Compound  System  Method  Remark  min. C-C bond distance [Å]  max. C-C bond distance [Å]  Substrate–adsorbate bond distance d(C–S) [Å]
bare diamond(100), with symmetric dimers (2×1)  surface C atom (bonded to 3 C, and to S of the adsorbate; 0.1 Å above the adsorbate-free surface's top heavy atom) beside reacted EtSH (split into C2H5S (on C) and H (on C)), coverage 0.99 per nm²  r²SCAN+rVV10  other products may be lower  1.53  1.63  1.82